HfZrO$_{4}$ (hafnium zirconate) (I4$_{1}$/a, tetragonal), (110)-oriented surface, 3.6 Å thick
functional: PET-MAD-S 1.6 (machine-learned potential)
surface energy γ: 1.10 J/m2

TiW$_{3}$(100) surface (C2/m, monoclinic), 13.4 Å thick
functional: EAM (force field)
surface energy γ: 2.19 J/m2

Ta2O5 (Cmmm), (010) surface, 19.7 Å film
functional: DFT (PBEsol)
remark: doubtful: it includes the strain energy of another functional's geometry
surface energy γ: 0.79 J/m2

AlCuNi(11-20) surface (P3m1, trigonal), 5.3 Å thick
functional: DFT (PBE)
remark: doubtful: it includes the strain energy of another functional's geometry
surface energy γ: 1.71 J/m2

CuAl7 (Pmmm), (110) surface, 6.8 Å film
functional: MACE-MPA-0 (machine-learned potential)
surface energy γ: 0.73 J/m2

C$_{4}$Si$_{3}$W(11-20) surface (P3m1, trigonal), 6.2 Å thick
functional: PET-MAD-S 1.6 (machine-learned potential)
surface energy γ: 2.58 J/m2

monoclinic HfO2 (P21/c), (001) surface, 5.3 Å film
functional: MACE-MPA-0 (machine-learned potential)
surface energy γ: 0.98 J/m2

GeSiW(100) surface (I4mm, tetragonal), 4.9 Å thick
functional: DFT (PBE)
remark: doubtful: it includes the strain energy of another functional's geometry
surface energy γ: 2.11 J/m2

SC16 aluminium arsenide(001) surface, 3.5 Å thick
functional: r2SCAN meta-GGA
surface energy γ: 0.44 J/m2

SSe$_{2}$Zn$_{3}$(10-10) surface (P6$_{3}$mc, hexagonal), 10.3 Å thick
functional: Stillinger-Weber (force field)
surface energy γ: 0.87 J/m2

cubic lanthanum(III) hydride(110) surface, 11.8 Å thick
functional: DFT (PBE)
surface energy γ: 0.69 J/m2

Al$_{2}$SSe(100) surface (Pmn2$_{1}$, orthorhombic), 7.5 Å thick
functional: DFT-LDA
remark: doubtful: it includes the strain energy of another functional's geometry
surface energy γ: 0.64 J/m2

AlGaP$_{2}$(11-20) surface (R3m, rhombohedral), 5.8 Å thick
functional: PBE+D3(BJ)
remark: doubtful: it includes the strain energy of another functional's geometry
surface energy γ: 1.13 J/m2

ferroelectric lithium metatantalate(11-20) surface (R3c, rhombohedral), 7.7 Å thick
functional: WC
remark: doubtful: it includes the strain energy of another functional's geometry
surface energy γ: 1.53 J/m2

HfN$_{3}$TiV(010) surface (Imm2, orthorhombic), 8.7 Å thick
functional: PET-OMat-S (machine-learned potential)
surface energy γ: 1.12 J/m2

CuAl$_{2}$ (copper dialuminide) (Cmmm, orthorhombic), (010)-oriented surface, 11.6 Å thick
functional: revPBE+D3(BJ)
remark: doubtful: it includes the strain energy of another functional's geometry
surface energy γ: 1.98 J/m2